{"compound": "PdPt4Ag3", "space_group": "Amm2", "method": "PBEsol", "density of states N(E) averaged over approximately EF ± 0.4 eV [states/eV per atom]": 0.771, "mixing energy relative to Pt5Ag3 and Pd5Ag3 in the Amm2 structure [meV per atom]": -6.421}
{"compound": "Sr2Ca2Mg", "space_group": "I4/mmm", "system": "(1 0 0) facet, thickness t = 4.2 Å", "method": "PBEsol", "surface energy σ [J/m²]": 0.54}
{"compound": "Ca2Ta2O7", "space_group": "Fd-3m", "system": "S substituting for O (next to 2 Ta), 1 in 28", "method": "HSE06", "unit-cell parameter a [Å]": 10.53, "⟨dNN⟩ (dopant site, 2-fold coordination) [Å]": 2.340, "ΔV/V (per-atom volumes) [%]": 2.665}
{"compound": "A15 Ti3Pt", "system": "Lu_Pt, site fraction 1/8", "method": "r²SCAN+SOC", "density of states N(E) averaged over approximately EF ± 0.4 eV [states/eV per atom]": 1.130}
{"compound": "Fe5Pt4Pd", "space_group": "P4/mmm", "system": "(1 1 0) facet, thickness t = 7.6 Å", "method": "r²SCAN", "density of states N(E) averaged over approximately EF ± 0.2 eV [states/eV per atom]": 0.748, "spin polarization P close to the Fermi level [%]": -66.06, "maximum spin magnetic moment on a single atom [μ_B]": 3.484}
{"compound": "CaMnRuGe2", "space_group": "I-4m2", "system": "(1 0 0) facet, thickness t = 8.0 Å", "method": "PBEsol", "mean NN distance [Å]": 2.539, "height difference between the highest and lowest nuclei in the film [Å]": 6.432, "closest atom–atom distance [Å]": 2.401}
{"compound": "FeAl6Ge2", "space_group": "P31m", "system": "Si_Ge, site fraction 1/12", "method": "r²SCAN", "substitutional energy [eV]": -0.06}
{"compound": "MgLaZn2In", "space_group": "I-4m2", "system": "Mg_Zn^{×}, 25-atom cell, μi = μi(pure element)", "method": "LDA", "remark": "doubtful: it includes the strain energy of another functional's geometry", "formation energy E_f [eV]": 0.51}
{"compound": "BaZnAl3", "space_group": "I-4m2", "system": "(1 0 0) facet, thickness t = 6.7 Å", "method": "HSE06", "density of states N(E) averaged over approximately EF ± 0.2 eV [states/eV per atom]": 0.507}
{"compound": "ilmenite magnesium metatitanate", "system": "Lu_Ti, site fraction 1/8", "method": "MS1", "total spin magnetic moment of the cell [μ_B]": 1, "maximum spin magnetic moment on a single atom [μ_B]": 0.109}
{"compound": "Hf2Ti2S5Se3", "space_group": "P3m1", "system": "Lu_Hf (site 1 of 2), site fraction 1/8", "method": "rVV10", "substitutional energy [eV]": 0.14}
{"compound": "TaTiNb5V5", "space_group": "P2/m", "method": "rev-vdW-DF2", "remark": "doubtful: it includes the strain energy of another functional's geometry", "heat of formation [eV/atom]": 0.08}
{"compound": "Ir3Te2", "space_group": "R32", "method": "MS2", "computed band gap [eV]": 0.00}
{"compound": "V2Te9", "space_group": "C2/c", "method": "r²SCAN+D3(BJ)", "unit-cell parameter a [Å]": 11.30, "lattice parameter b [Å]": 13.54, "length of lattice vector c [Å]": 8.908}
{"compound": "magnesium orthovanadate", "space_group": "Cmce", "system": "Ge_V, site fraction 1/4", "method": "r²SCAN", "unit-cell parameter a [Å]": 6.070, "lattice parameter b [Å]": 11.33, "length of lattice vector c [Å]": 8.336, "⟨dNN⟩ (dopant site, 4-fold coordination) [Å]": 1.766, "ΔV/V (per-atom volumes) [%]": 0.292}
{"compound": "MgLaCuZn", "space_group": "F-43m", "system": "Ca_Mg, site fraction 1/8", "method": "r²SCAN", "density of states N(E) averaged over approximately EF ± 0.4 eV [states/eV per atom]": 0.535}
{"compound": "Sn3GeSi2", "space_group": "I-4m2", "system": "V_Sn^{×} (next to 2 Ge and 2 Si), supercell size: 30 atoms", "method": "HSE06", "computed largest spacing between adjacent energy levels near the Fermi level [eV]": 0.271, "computed occupied-unoccupied gap [eV]": 0.000}
{"compound": "La6P5S", "space_group": "C2/m", "system": "(0 1 0) facet, thickness t = 12.6 Å", "method": "HSE03", "density of states N(E) averaged over approximately EF ± 0.2 eV [states/eV per atom]": 0.246}
{"compound": "ScInAl2N4", "space_group": "Pmm2", "system": "Zn_Al (site 1 of 2), site fraction 1/8", "method": "r²SCAN", "remark": "doubtful", "total spin magnetic moment of the cell [μ_B]": 0.478, "maximum spin magnetic moment on a single atom [μ_B]": 0.074}
{"compound": "K2PbZrTe4", "space_group": "P2/m", "system": "Ti_Zr, site fraction 1/4", "method": "r²SCAN", "unit-cell parameter a [Å]": 7.910, "lattice parameter b [Å]": 4.402, "length of lattice vector c [Å]": 8.443, "⟨dNN⟩ (dopant site, 6-fold coordination) [Å]": 2.870, "ΔV/V (per-atom volumes) [%]": -0.873}
{"compound": "211 MAX phase Nb2AlC", "system": "Ca_Nb, site fraction 1/16", "method": "HSE12+SOC", "density of states N(E) averaged over approximately EF ± 0.4 eV [states/eV per atom]": 0.260}
{"compound": "Ba3Ti2PbO9", "space_group": "P-3m1", "system": "V_O^{×} (next to 1 Pb and 1 Ti), supercell size: 30 atoms", "method": "r²SCAN+rVV10", "computed largest spacing between adjacent energy levels near the Fermi level [eV]": 2.480, "computed occupied-unoccupied gap [eV]": 2.480}
{"compound": "Fe3Co2Ni", "space_group": "P3m1", "method": "HISS", "remark": "not the ground state", "computed band gap [eV]": 0.00}
{"compound": "Sn4S4TeSe3", "space_group": "Pm", "method": "rev-vdW-DF2", "power reflection coefficient at 589 nm [%]": 36.67, "index of refraction n for 589 nm light": 3.475, "imaginary part of the refractive index at 589 nm": 1.386, "index of refraction n for 193 nm light": 1.401, "imaginary part of the refractive index at 193 nm": 2.356}
{"compound": "Mg5Pt3", "space_group": "I4/mcm", "system": "(1 0 1) facet, thickness t = 9.4 Å", "method": "HSE06", "remark": "doubtful", "density of states N(E) averaged over approximately EF ± 0.2 eV [states/eV per atom]": 0.341}
{"compound": "Mg4IrCu", "space_group": "P4/mmm", "system": "(1 1 0) facet, thickness t = 9.1 Å", "method": "r²SCAN", "electron work function [eV]": 4.08}
{"compound": "Hf2RhZn", "space_group": "P4/mmm", "system": "(1 1 0) facet, thickness t = 4.6 Å", "method": "r²SCAN+rVV10+SOC", "electron work function [eV]": 4.38}
{"compound": "SrTl3", "space_group": "Pm-3m", "system": "(1 1 1) facet, thickness t = 16.9 Å", "method": "r²SCAN", "remark": "doubtful: the cells may differ in a second way, such as a distortion that only some of them made, so their differences needn't come from the stated change", "electron work function [eV]": 3.12}
{"compound": "TaRhNiZn", "space_group": "I-4m2", "system": "(1 0 0) facet, thickness t = 3.9 Å", "method": "HSE06", "density of states N(E) averaged over approximately EF ± 0.2 eV [states/eV per atom]": 0.399}
{"compound": "RhPdZnGa", "space_group": "P4mm", "system": "(1 1 0) facet, thickness t = 12.9 Å", "method": "PBEsol", "surface energy σ [J/m²]": 1.44}
{"compound": "W2NiIr3Co2", "space_group": "Pm", "method": "PBEsol", "density of states N(E) averaged over approximately EF ± 0.4 eV [states/eV per atom]": 0.765, "mixing energy relative to WIr2Co and WNi2Co in the Ama2 structure [meV per atom]": 11.48}
{"compound": "Nb5Si3", "space_group": "I4/mcm", "system": "Sc substituting for Nb (site 3 of 3), 5% Sc", "method": "HISS", "density of states N(E) averaged over approximately EF ± 0.4 eV [states/eV per atom]": 0.253}